Computed values

DFT-PBE predicts that t-hafnium oxide(100) surface (3.6 Å thick layer) has a surface formation energy of 0.84 J/m².

RPBE gives Si5C3Ge2(100) surface (space group C2) (11.4 Å thick layer) (remark: doubtful: it includes the strain energy of another functional's geometry) a surface formation energy of 1.36 J/m².

PET-OMAD-S (machine-learned potential) predicts that the (0001) surface of C40 TaSi2 (space group P6422) (11.0 Å film) has a surface formation energy of 2.26 J/m².

DFT-PBEsol predicts that Al4N3F3(100) surface (space group C2) (16.4 Å thick layer) (remark: doubtful: it includes the strain energy of another functional's geometry) has a surface formation energy of 1.85 J/m².

DFT-PBEsol gives the (0001) surface of hcp Fe (space group P63/mmc) (7.7 Å film) (remark: doubtful) a surface formation energy of 3.36 J/m². Experimentally, Fe (δ, Im-3m) has a mean surface energy of 2.22 J/m² (high temperature, printed temperature unit doubtful).

DFT-r2SCAN gives aluminum(111) surface (11.7 Å thick layer) a surface formation energy of 0.97 J/m². In the lab, Al (Fm-3m) shows a mean surface energy of 0.98 J/m² (solid-vapor surface).

DFT (LDA) predicts that barium carbonate(11-20) surface (space group R3m) (8.1 Å thick layer) (remark: doubtful: it includes the strain energy of another functional's geometry) has a surface formation energy of 0.58 J/m².

DFT-PBEsol predicts that GaAlN2(11-20) surface (space group R3m) (6.3 Å thick layer) has a surface formation energy of 2.16 J/m².

DFT-r2SCAN gives HfZrCN(11-20) surface (space group R3m) (8.1 Å thick layer) (remark: doubtful: it includes the strain energy of another functional's geometry) a surface formation energy of 3.29 J/m².

DFT-r2SCAN predicts that NaBiTe2(11-20) surface (space group R3m) (5.2 Å thick layer) (remark: doubtful: it includes the strain energy of another functional's geometry) has a surface formation energy of 0.18 J/m².

PET-OMAD-S (machine-learned potential) predicts that h-magnesium oxide(11-20) surface (space group P63/mmc) (5.3 Å thick layer) has a surface formation energy of 1.28 J/m². Experimentally, MgO (Fm-3m) has a mean surface energy of 1 J/m² (298 K).

DFT-PBE predicts that the (11-20) surface of PtSeTe (space group P3m1) (7.9 Å film) (remark: doubtful: it includes the strain energy of another functional's geometry) has a surface formation energy of 0.83 J/m².

DFT-PBEsol gives InGaN2(11-20) surface (space group P3m1) (6.7 Å thick layer) a surface formation energy of 1.40 J/m².

DFT-PBEsol predicts that the (100) surface of monoclinic InGaO3 (space group C2/m) (19.0 Å film) has a surface formation energy of 0.50 J/m².

DFT-r2SCAN predicts that W3Mo2Si10(100) surface (space group C2/m) (8.3 Å thick layer) (remark: doubtful: it includes the strain energy of another functional's geometry) has a surface formation energy of 2.58 J/m².

DFT-PBEsol gives Ge2ScSbTe5(010) surface (space group Cm) (11.9 Å thick layer) a surface formation energy of 0.20 J/m².

DFT-PBEsol predicts that the (001) surface of Sn3Ge (space group C2/c) (4.0 Å film) has a surface formation energy of 0.43 J/m².

PBEsol+D3(BJ) gives MgBe3O4(010) surface (space group Cm) (5.7 Å thick layer) (remark: doubtful: it includes the strain energy of another functional's geometry) a surface formation energy of 1.69 J/m².

PET-MAD-S 1.6 (machine-learned potential) gives Sn3CGe2(11-20) surface (space group P3m1) (8.1 Å thick layer) a surface formation energy of 0.65 J/m².

DFT-PBEsol gives the (100) surface of NiCuAl (space group Imm2) (9.7 Å film) (remark: doubtful: it includes the strain energy of another functional's geometry) a surface formation energy of 2.15 J/m².

DFT-PBEsol predicts that KTiPBr(11-20) surface (space group R3m) (7.5 Å thick layer) (remark: doubtful: the cells may differ in a second way, such as a distortion that only some of them made, so their differences needn't come from the stated change) has a surface formation energy of 0.10 J/m².

MS2 predicts that LiAgCl2(110) surface (space group P4/mmm) (10.7 Å thick layer) (remark: doubtful: it includes the strain energy of another functional's geometry) has a surface formation energy of 0.10 J/m².

DFT-PBE predicts that the (100) surface of YTaGa6 (space group I4mm) (4.0 Å film) (remark: doubtful: the cells may differ in a second way, such as a distortion that only some of them made, so their differences needn't come from the stated change) has a surface formation energy of 1.05 J/m².

PET-OMat-S (machine-learned potential) gives dibarium silicide(111) surface (space group Fm-3m) (9.3 Å thick layer) a surface formation energy of 0.27 J/m².